Simulation summary

We ran HSE06 on the HgS$_{2}$SeZn$_{2}$ (11-20) surface [R3m, rhombohedral] (5.9 Å thin film) and found that its computed minimum direct band gap is 2.673 eV. We ran r2SCAN on the (010) surface of TiMo8 [C2/m] (8.8 Å film) and found that its mean density of states in a window of roughly ±0.2 eV centred on E$_{F}$ is 0.804 states/eV per atom. When $\mathrm{P_{As}}^{0}$ in Al$_{3}$AsPSb [C222, orthorhombic] (72-atom supercell, referenced to the pure elements) is calculated with PBEsol, the E$_{form}$ is -0.19 eV. When the PbSe$_{2}$Sn (11-20) surface [R-3m, rhombohedral] (4.3 Å thin film) is calculated with LDA (remark: doubtful: it includes the strain energy of another functional's geometry), the surface energy σ is 0.34 J/m². When the ordered W$_{1.5}$Mo$_{0.5}$Cr (101) surface [P4/mmm, tetragonal] (11.6 Å thin film) is calculated with PBEsol+DMFT, the computed E$_{gap}$ is 0.00 eV. When Bi$_{2}$In$_{4}$Li$_{2}$SSe$_{3}$ [C2, monoclinic] is calculated with r2SCAN, the bulk modulus B$_{0}$ is 34 GPa. We ran N12 on $\mathrm{Zn_{i}}^{0}$ in AgBa$_{2}$Zn$_{3}$ [Fmmm, orthorhombic] (simulation box of 24 atoms) and found that its mean density of states in a window of roughly ±0.4 eV centred on E$_{F}$ is 0.722 states/eV per atom. When Sn substituting for Al (site 1 of 3) in TiAl2 [Cmmm] (1 in 24) is calculated with HSE06 (remark: doubtful: it includes the strain energy of another functional's geometry), the substitution energy E$_{sub}$ is 0.90 eV. When $\mathrm{H_{O}}$ (site 4 of 4) in Ga$_{4}$O$_{7}$Sr [C2/c, monoclinic] (1 of 14 replaced) is calculated with r2SCAN, the cell parameter a is 13.65 Å, the b lattice parameter is 9.325 Å, the lattice constant c is 5.702 Å, the ⟨d⟩ from the doped site to its 3 NNs is 2.098 Å and the relative variation of the volume per atom is 1.618 %. When the AlCaPt (100) surface [P4/nmm, tetragonal] (6.3 Å thin film) is calculated with HSE06, the computed E$_{gap}$ is 0.00 eV. We ran HSE06 on $\mathrm{Ta_{Ca}}$ (18-fold site) in Ca$_{3}$Pt$_{4}$Zn$_{7}$ [P-1, triclinic] (1 of 6 replaced) and found that its substitution energy E$_{sub}$ is 2.21 eV. We ran PBEsol on $\mathrm{Vac_{Al}}^{0}$ (site 1 of 2) in Al$_{3}$Ni$_{2}$Y [P6/mmm, hexagonal] (simulation box of 36 atoms) and found that its mean density of states in a window of roughly ±0.4 eV centred on E$_{F}$ is 0.508 states/eV per atom. We ran HSE06 on the Co$_{2}$PdPt (110) surface [P4/mmm, tetragonal] (3.7 Å thin film) (remark: doubtful: the cells may be in different spin or electronic states, so their differences needn't come from the stated change) and found that its total magnetic moment per atom is 1.36 μB/atom. We ran r2SCAN on the (10-10) surface of In2S [P31m] (5.7 Å film) and found that its surface energy σ is 0.26 J/m². We ran HSE06@PBE on the c-AsB (110) surface (11.8 Å thin film) and found that its CBM depth below vacuum is 4.54 eV. When $\mathrm{Co_{Ni}}^{0}$ (next to 8 Cu and 4 Ni) in CoCu$_{4}$Ni$_{3}$ [P-4m2, tetragonal] (simulation box of 32 atoms) is calculated with optB88-vdW, the mean density of states in a window of roughly ±0.4 eV centred on E$_{F}$ is 1.075 states/eV per atom, the degree of spin polarisation around E$_{F}$ is -58.84 %, the net spin magnetisation per cell is 12.2 μB and the largest local magnetic moment (spin contribution) is 1.550 μB. We ran revTPSS on V substituting for Ti in Ti2Ir6B [Fm-3m] (1 in 8) (remark: doubtful: it includes the strain energy of another functional's geometry) and found that its substitution energy E$_{sub}$ is 1.74 eV. When $\mathrm{W_{Cr}}$ (site 1 of 2) in AgBiCr$_{2}$O$_{8}$ [I-4, tetragonal] (1 of 8 replaced) is calculated with r2SCAN, the computed largest E$_{g}$ near the Fermi energy is 1.532 eV and the computed energy separation between the highest filled and lowest empty states is 1.532 eV. We ran PBEsol on the (0001) surface of Fe [R-3m] (19.3 Å film) and found that its avg. NN distance r$_{NN}$ is 2.355 Å, its geometric slab thickness excluding atomic radii is 17.26 Å and its min. internuclear distance is 2.327 Å. When Bi$_{2}$O$_{5}$Sn [Cmc2$_{1}$, orthorhombic] is calculated with r2SCAN, the median photon energy hν for optical transitions is 6.886 eV. We ran TASK on AuCoCuNNi [Pmmm, orthorhombic] and found that its total magnetic moment per atom is 0.38 μB/atom. We ran r2SCAN on a (110)-oriented film of Ru$_{2}$Ti$_{3}$W (around 9 angstroms thick, outermost ruthenium swapped out for cobalt) (remark: doubtful) and found that its total magnetic moment per atom is 0.24 μB/atom. We ran HSE06 on Ag$_{2}$Ga$_{2}$STe$_{3}$ [C2, monoclinic] and found that its bulk modulus B$_{0}$ is 47 GPa. We ran PBE0 on Al$_{2}$As$_{2}$InP [P3m1, trigonal] and found that its computed largest E$_{g}$ near the Fermi energy is 2.344 eV and its computed energy separation between the highest filled and lowest empty states is 2.344 eV. When α-OsP4 [P21/c] is calculated with HSE06, the computed largest E$_{g}$ near the Fermi energy is 1.320 eV and the computed energy separation between the highest filled and lowest empty states is 1.320 eV. When it is measured, the band gap is 0.4 eV (r, CdP4 type, powder, 300 to 500 K, thermal gap, twice the resistivity activation energy, resistivity vs temperature). We ran PET-OMAD-S (machine-learned potential) on $\mathrm{Vac_{Cd}}^{0}$ in Cd$_{2}$HgTe$_{4}$Zn [Pmm2, orthorhombic] (32-atom supercell, referenced to the pure elements) and found that its E$_{form}$ is 2.04 eV. When the Co$_{3}$Sc$_{2}$Zr (110) surface [P4/mmm, tetragonal] (8.8 Å thin film) is calculated with HSE06, the mean density of states in a window of roughly ±0.2 eV centred on E$_{F}$ is 0.446 states/eV per atom, the degree of spin polarisation around E$_{F}$ is 11.52 % and the largest local magnetic moment (spin contribution) is 1.693 μB. We ran r2SCAN on $\mathrm{Vac_{Ga}}^{0}$ in GaNiY [Pnma, orthorhombic] (simulation box of 24 atoms) and found that its mean radial shift ⟨Δr⟩ of the defect's first neighbours (negative if inward) is 0.150 Å and its maximum atomic displacement in the host lattice is 0.246 Å. We ran PBEsol on $\mathrm{Fe_{Ni}}^{0}$ (next to 4 Ni, 4 Pd and 4 Pt) in FeNi$_{4}$Pd$_{2}$Pt [Pmmm, orthorhombic] (32-atom supercell, referenced to the pure elements) and found that its E$_{form}$ is -0.24 eV. We ran r2SCAN on $\mathrm{Zn_{Si}}$ in Al$_{3}$SiSr [I4mm, tetragonal] (1 of 5 replaced) and found that its cell parameter a is 4.435 Å, its lattice constant c is 10.75 Å, its ⟨d⟩ from the doped site to its 5 NNs is 2.584 Å and its relative variation of the volume per atom is -0.245 %. We ran r2SCAN+rVV10 on the (110) surface of MoPtPdNi [P4mm] (7.7 Å film) and found that its work function is 4.92 eV. We ran r2SCAN on $\mathrm{La_{W}}$ in Al$_{5}$W [P6$_{3}$22, hexagonal] (dopant: La, 12.5%) and found that its mean density of states in a window of roughly ±0.4 eV centred on E$_{F}$ is 0.285 states/eV per atom.